Simulation summary

[HSE06 (partly with r2SCAN force constants) + T-matrix and Boltzmann transport] monoclinic HfO2 (P21/c), iron-on-hafnium substitution, charge -1, 5 unpaired electrons, no free-carrier scattering, 1e20 defects/cm³, axes a < b < c (remark: the same calculation in r2SCAN missed its lab check on dopants that give free carriers; the defect's scattering is probably a little low; leaves out scattering by the defect's spin or reorientation; the host's anharmonic force constants fit less well than usual): lattice thermal conductivity at 300 K (along a) = 11.7 W/(m K), lattice thermal conductivity at 300 K (along b) = 12.4 W/(m K), lattice thermal conductivity at 300 K (perpendicular to a and b) = 10.2 W/(m K)
[DD-RSH-CAM] AlSb (F-43m), iron-on-aluminum substitution (remark: this method missed its lab check on levels): emission width at 300 K (electron capture at charge 0) = 0.19 eV
[r2SCAN+rVV10] Si22C22O33H66 model of organosilicate glass (SiCOH) with a methyl-to-silicon ratio of 1, reaction Si-CH3 + HF → Si-F + CH4 of one molecule with one Si-CH3 bond, for one 1.85 Å Si–C bond selected for low product energy, attacked Si coordinated by 3 O and 1 C, leaving C by 3 H and 1 Si, at 110°, 110° and 113° to the breaking bond (remark: the glass is a bond-switching model): zero-point correction to the energy of the molecule beside the bond before it reacts (relative to the free gas and the empty glass) = 0.08 eV, zero-point correction to the transition-state energy (relative to the free gas and the empty glass) = -0.01 eV, zero-point correction to the reaction energy (from the free gas and the empty glass, with the by-product removed to the gas) = 0.03 eV
[r2SCAN+rVV10] a 2-atom Rh cluster on Si0.5Ge0.5(100)-(2×1), with one H on each dimer atom, lowest form found, including any reaction with the surface (remark: an atom lies within the surface; it reacts with the surface, and a lower structure may well be missing): shortest Rh-Rh distance within the cluster = 2.86 Å, shortest distance to a surface Si atom = 2.25 Å, net Bader charge on the cluster = -1.62 e, net Hirshfeld spin moment on the cluster = 0.0 μB, adhesion energy against the free cluster frozen in this shape (positive if bound) = 7.90 eV
[PBE0-D3(BJ)//ωB97X-D3(BJ)] the gas-phase dissociative electron attachment e⁻ + AlMe → Al + CH3⁻ (remark: not checked against measurements): thermochemical threshold energy at 0 K = 3.01 eV
[r2SCAN+rVV10 on rev-vdW-DF2 geometries] one tin atom on an unsupported 1H-phase TaS2 monolayer with one sulfur vacancy on the upper side (remark: not checked against measurements; noisy, as this method makes the sheet falsely magnetic): barrier to pass through the sheet from where it lands (from above) = 4.72 eV, barrier to pass through the sheet from where it lands (from below) = 4.41 eV
[r2SCAN on HSE06 geometries] beta-Si3N4 (P63/m), C on N's site next to interstitial H, charge -1, spin 1/2, on the N site with 3 Si at a mean 1.74 Å, about Cs symmetry, nucleus: N with 3 Si at 1.71 to 1.74 Å, 1.74 Å from the atom with the most spin, mean of 2 alike, the lower in isotropic coupling's size of 2 such (remark: this charge is never the stable one; in a test radical the isotropic part was over 25% off the all-electron value): isotropic ¹⁴N hyperfine coupling a = 14.9 MHz, axial ¹⁴N hyperfine coupling b (A∥ = a + 2b) = 1.19 MHz
[r²SCAN] ZnTe (F-43m), 1/2⟨110⟩{001} edge dislocation, b = 1/2⟨110⟩, line direction ⟨110⟩, slip plane (001), lowest-energy core found, periodic dislocation dipole, core separation 21 Å (remark: not checked against measurements; the crystal between the cell's cores is strongly sheared): smallest bond angle (at the Zn core) = 81 degrees, largest bond angle (at the Zn core) = 140 degrees, lowest change in an atom's Voronoi volume from the bulk (at the Zn core) = -8.4 %, highest change in an atom's Voronoi volume from the bulk (at the Zn core) = 21.8 %
[rev-vdW-DF2 on r2SCAN+rVV10 geometries] Si4O5N2 glass, reaction Si-O + H2O → Si-OH + H-O of one molecule with one Si-O bond, cleavage of one 1.67 Å bond chosen for a low-lying product, between an attacked Si bonded to 3 O and 1 N and a leaving O bridging 2 Si at an angle of 91° (remark: not checked against measurements; a learned potential made the glass): energy of the molecule beside the bond before it reacts (relative to the free gas and the empty glass) = -0.56 eV
[HSE06//r2SCAN+rVV10] Cl-adsorbed Si(100) (θ = 13.5 Cl/nm², clean starting surface: p(2×2), buckled dimers), cell area 1.18 nm² (remark: a rebuilt layer, which a real surface needn't reach; r2SCAN+rVV10 missed its lab check on level shifts): shift of the vacuum level from the unmodified surface (against the potential deep in the slab) = 0.80 eV
[r2SCAN+rVV10] rearranged form of amorphous Al2O3 with OH, after replacing 5.4 OH per nm² by Br, reaction OH(surface) + HBr(g) → Br(surface) + H2O(g), 1.11 nm² cell (remark: not checked against measurements; a rebuilt layer, which a real surface needn't reach; one patch of a glass that a learned potential made): mean reaction energy (from zero up to this coverage) = 0.06 eV, mean reaction energy (from 3.6 per nm² up to this coverage) = 0.48 eV
[HSE06 on r2SCAN geometries] amorphous In-Ga-Zn-O (In:Ga:Zn = 1:3:6), O atom (bonded to 1 In, 1 Ga and 2 Zn at 1.97 to 2.27 Å), quenched, defect-free, sample ID 3 (remark: such values missed their lab check; a learned potential made the glass): quadrupole coupling C_Q of ¹⁷O = 1.97 MHz
[HSE06] Ge/Ti co-substituted Pca2₁ Hf0.5Zr0.5O2 (Ge on 3.12% of cation sites, Ti on 3.12% of cation sites), no applied stress, one SQS realization with cell contents Hf15Zr15GeTiO64 (remark: not checked against measurements): mean optical permittivity = 4.57
[HSE06 (partly with r2SCAN force constants) + T-matrix and Boltzmann transport] beta-Ga2O3 (C2/m), As on O's site, threefold (two tetrahedral Ga neighbors) O site, charge +1, no free-carrier scattering, 1e20 defects/cm³ (remark: the same calculation in r2SCAN missed its lab check on dopants that give free carriers; the defect's scattering is probably a little low): mean phonon-defect scattering rate from the force-constant change alone (1.5 THz) = 4.0 ns⁻¹, mean phonon-defect scattering rate from the force-constant change alone (2 THz) = 71 ns⁻¹, mean phonon-defect scattering rate from the force-constant change alone (3 THz) = 98 ns⁻¹, mean phonon-defect scattering rate from the force-constant change alone (4 THz) = 120 ns⁻¹, mean phonon-defect scattering rate from the force-constant change alone (6 THz) = 110 ns⁻¹
[r2SCAN+rVV10 + harmonic transition-state theory on rescaled rev-vdW-DF2 geometries and vibrations] O migration (inward) at NiSi2(111) (Si termination), O areal density 2.0 nm⁻², from the energetically preferred site in the top 2.58 Å to that 2.58–5.16 Å below the surface (remark: not checked against measurements): log10 of the rate constant in s⁻¹ (200 °C) = -1.1, log10 of the rate constant in s⁻¹ (300 °C) = 1.3, log10 of the rate constant in s⁻¹ (400 °C) = 3.1
[r²SCAN] amorphous In-Ga-Zn-O (In:Ga:Zn = 3:1:1), O atom (bonded to 1 In, 1 Ga and 2 Zn; to 1 In, 1 Ga and 1 Zn without the defect; 2.78 Å from the defect) at an O vacancy (charge +2; the missing O was bonded to 2 In and 2 Zn; nearest metals Zn at 2.2 Å, In at 2.4 Å, In at 2.5 Å, Zn at 2.7 Å and Ga at 3.4 Å) (remark: such values missed their lab check; a learned potential made the glass): quadrupole coupling C_Q of ¹⁷O = -2.60 MHz, field-gradient asymmetry η = 0.70